First-principles data

Crystal & Case & Functional & Remark & Result \\
\hline
surface reaction Ir(cyclo[C(CHCH3)CHCHCHCH])(CO)2_ads → Ir(CO)2_ads + cyclo[C(CHCH3)CHCHCHCH]_ads on Ir(111) & - & harmonic transition-state theory on optB88-vdW//rev-vdW-DF2 & the same calculation in rev-vdW-DF2 missed its lab check on barriers; an adsorbate's ring lies on the surface, and has nearly left its metal & log10 of the forward rate constant in s⁻¹ (200 °C) 6.5; log10 of the forward rate constant in s⁻¹ (300 °C) 7.7; log10 of the forward rate constant in s⁻¹ (400 °C) 8.5 \\
transfer of a N(CH3)2 ligand from adsorbed Mo((CH3)3CN)2(N(CH3)2)2 to the Mo(321) surface, giving Mo((CH3)3CN)2(N(CH3)2)* + N(CH3)2*, with 7.8 H atoms per nm² already adsorbed & in-plane cell area 1.67 nm² & harmonic transition-state theory on rev-vdW-DF2 & this method missed its lab check on clean surfaces' barriers; the barrier may be far too high, as the path may not begin at the reactant's lowest pose; the saddle has no imaginary mode on a rigid slab; may be too fast, as any rise to the separated fragments isn't counted & log10 of the forward rate constant in s⁻¹ (200 °C) 7.7; log10 of the forward rate constant in s⁻¹ (300 °C) 8.4; log10 of the forward rate constant in s⁻¹ (400 °C) 8.8; log10 of the reaction probability per collision from the gas (300 °C, if the layer doesn't block it) 0.0 \\